Computed values

crystal & space group & system & theory & mean density of states in a window of roughly ±0.2 eV centred on E$_{F}$ [states/eV per atom] & direction-averaged ω$_{p}$ [eV] & bulk resistivity × MFP, directional mean [10⁻¹⁶ Ω m²] \\
\hline
orthorhombic Hf$_{3}$CN$_{2}$ & Immm, #71 & fixed Ti$_{3}$CN$_{2}$ cell & r2SCAN meta-GGA & 0.208 & 8.365 & 8.006 \\